crystal, space group, case, lab value, functional, remark, result
CsKAgSbCl6, "F-43m, cubic", -, -, GGA-PBEsol, -, conduction-band effective mass 0.35 mₑ
NbWS4, "Cm, monoclinic", "free-standing 2D crystal, thickness of 2 layers", -, rev-vdW-DF2, -, E_vac − E_F 6.12 eV
HfNBr, "Pmmn, orthorhombic", "free-standing 2D crystal, 1-layer-thick film", -, PET-OMAD-S+D3(BJ) (machine-learned potential), -, cleavage energy 0.40 J/m²
FeMoAs2 (100), "Pmn2_1, orthorhombic", film 5.0 angstroms in thickness, -, GGA-PBE, -, computed band-gap energy 0.00 eV
TiMoP2, "Imm2, orthorhombic", -, -, GGA-PBE, -, incompressibility 178 GPa
ZrTaC2, "R-3m, rhombohedral", -, -, GGA-PBE, -, D(E) averaged from about 0.4 eV below to about 0.4 eV above E_F 0.282 states/eV per atom
PtAuSn8, -, "thin (010)-oriented layer, ~12 Å thick, indexed on the ordered crystal's axes", -, HSE, -, computed band-gap energy 0.00 eV
ordered Ta0.5Nb0.5P (100), "Imm2, orthorhombic", film 10.0 angstroms in thickness, -, GGA-PBE, -, average nearest-neighbor distance 2.501 Å; slab thickness between the outermost nuclei 8.402 Å; minimum interatomic distance 2.461 Å
Y4As2S3, "P-6m2, hexagonal", "Cd_Y center (6-fold site), 1-in-12 replacement", -, GGA-PBEsol, -, computed E_LUMO − E_HOMO 0.000 eV
Hf3ZrMoWN6, "R3, rhombohedral", -, -, SevenNet-0 (machine-learned potential), -, heat of formation -1.06 eV atom⁻¹
ordered Sc0.5In0.5N (11-20), "R-3m, rhombohedral", film 11.5 angstroms in thickness, -, r2SCAN+D3(BJ), -, electron affinity χ 3.54 eV
brookite TiO2, Pbca, "(010) surface, 4.6 Å film", "TiO2 (rutile, P42/mnm): electron affinity = 4 eV (single crystal, derived from Au barrier height, assuming effective mass 9 m0, Au Schottky barrier)", DFT-LDA, -, electron affinity χ 5.26 eV
CoNi2Si6 (110), "Immm, orthorhombic", film 12.3 angstroms in thickness, -, GGA-PBEsol, -, average nearest-neighbor distance 2.290 Å; slab thickness between the outermost nuclei 10.61 Å; minimum interatomic distance 2.262 Å
ordered Cd0.5Zn0.5O, "P3m1, trigonal", -, -, DFT-LDA, -, G_VRH 24.49 GPa; E_Hill 69.05 GPa; elastic tensor component C11 154.0 GPa; elastic tensor component C12 104.2 GPa; elastic tensor component C13 107.5 GPa; elastic tensor component C33 221.0 GPa
InGa2P2As, "Cm, monoclinic", -, -, r²SCAN, -, minimum interatomic distance 2.359 Å
Mo3Fe3Al2C2, "P-4m2, tetragonal", -, -, GGA-PBE, -, D(E) averaged from about 0.4 eV below to about 0.4 eV above E_F 0.836 states/eV per atom; spin polarization P close to the Fermi level -24.09 %; highest spin magnetic moment among all atomic sites 1.717 μ_B
ordered Mg0.4Zn0.6O, "Imm2, orthorhombic", "Ga_Zn center (site 2 of 2), 1-in-9 replacement", -, GGA-PBEsol, -, a 3.240 Å; b-axis length 16.11 Å; c-axis lattice parameter 4.582 Å; average distance from the dopant site to its 4 nearest neighbors 1.892 Å; ΔV/V (per-atom volumes) 0.848 %
MoCoSi, F-43m, -, -, GGA-PBEsol, -, a 5.497 Å; mass density 7.317 g/cm³; average nearest-neighbor distance 2.380 Å; minimum interatomic distance 2.380 Å
BiSbSe3, R3m, "sheet, 2 layers", -, PBE+D3, -, computed min. direct gap 0.425 eV
Ge3Si3N8, Pm, -, -, GGA-PBE, -, computed maximum gap around the Fermi energy 3.390 eV; computed E_LUMO − E_HOMO 3.390 eV
ordered AlP0.75As0.25 (010), "Cm, monoclinic", film 7.8 angstroms in thickness, -, rSCAN, -, ionization potential (IP) 6.00 eV
CoNiSi2, "Pmn2_1, orthorhombic", -, -, DFT-LDA, -, D(E) averaged from about 0.4 eV below to about 0.4 eV above E_F 0.352 states/eV per atom
HfVS4, "C2/m, monoclinic", -, -, GGA-PBE, -, D(E) averaged from about 0.2 eV below to about 0.2 eV above E_F 0.473 states/eV per atom; spin polarization P close to the Fermi level 88.47 %; highest spin magnetic moment among all atomic sites 1.041 μ_B
TiPtSiGe (100), "Pmn2_1, orthorhombic", film 7.2 angstroms in thickness, -, GGA-PBE, -, D(E) averaged from about 0.2 eV below to about 0.2 eV above E_F 0.772 states/eV per atom
ordered Mg0.5Cd0.5S (11-20), "R3m, rhombohedral", film 6.1 angstroms in thickness, -, vdW-DF, -, computed min. direct gap 2.600 eV
ordered Ge0.5Si0.5O2, "F222, orthorhombic", -, -, r²SCAN, doubtful, hole effective mass (harmonic mean over directions) 2.422 mₑ
CdCr2S4, I41/amd, "Fe substituting for Cd, 1 in 4", -, LAK, -, computed E_LUMO − E_HOMO 0.702 eV
Ga3AlP2As2, Cm, "(010) surface, 6.0 Å film", -, MS2, doubtful: it includes the strain energy of another functional's geometry, surface energy 0.87 J/m²
MgIr2Si, Fm-3m, "neutral Ir-on-Mg antisite, 32-atom cell, from the pure elements", -, r²SCAN, -, formation enthalpy 3.38 eV
Cd2InGa3O8, R-3m, -, -, GGA-PBE, -, incompressibility 145 GPa
fluorite-type LaH2, Fm-3m, "(111) surface, 9.7 Å film", -, MACE-MPA-0 (machine-learned potential), -, surface energy 0.66 J/m²
ZnTe (110), "F-43m, cubic", film 4.3 angstroms in thickness, "ZnTe (cubic, F-43m): electron affinity = 3.5 eV", HSE, -, electron affinity χ 2.60 eV